Q: What does PBEsol give for LaY$_{2}$In (100) (space group I-4m2) (d$_{slab}$ = 7.1 Å)?
A: The WF is 3.19 eV.

Task: estimate the HSE03 result for a (110) slab of Ba$_{2}$ZnIn (thickness: approx. 14 Å).
Answer: WF 2.63 eV

Q: What does HSE06 give for Cr$_{3}$Si$_{4}$ (110) (space group I4/mmm) (d$_{slab}$ = 8.5 Å)?
A: The WF is 4.37 eV.

Task: estimate the MS0 result for W$_{5}$Mo (110) (space group P4/mmm) (d$_{slab}$ = 8.9 Å).
Answer: WF 4.86 eV

Q: What does r²SCAN give for the (10-10) surface of WCo (space group R-3m) (3.9 Å film)?
A: The WF is 4.42 eV.

Q: What does LDA give for NiAu$_{6}$Cu$_{5}$ (001) (space group Immm) (d$_{slab}$ = 11.9 Å)?
A: The WF is 5.24 eV.

Q: What does HSE06 give for TiRu$_{5}$Si$_{4}$ (101) (space group P4/mmm) (d$_{slab}$ = 11.5 Å)?
A: The WF is 4.13 eV.

Task: estimate the PBEsol+SOC result for CrCoPt$_{2}$ (100) (space group I4/mmm) (d$_{slab}$ = 3.7 Å) (remark: not the ground state).
Answer: WF 4.91 eV

Task: estimate the PBEsol result for ScFeC$_{2}$ (100) (space group P4/nmm) (d$_{slab}$ = 6.6 Å).
Answer: WF 3.98 eV

Task: estimate the HSE06 result for YRuSn$_{3}$ (100) (space group I4mm) (d$_{slab}$ = 7.0 Å) (remark: doubtful: the cell's symmetry or starting geometry may have kept it from a lower structure).
Answer: WF 4.21 eV

Task: estimate the PBEsol result for Co$_{3}$Sn$_{4}$ (10-11) (space group R-3m) (d$_{slab}$ = 10.3 Å).
Answer: WF 4.36 eV

Task: estimate the r²SCAN+SOC result for Ba$_{5}$Ag (101) (space group P4/mmm) (d$_{slab}$ = 8.1 Å).
Answer: WF 2.35 eV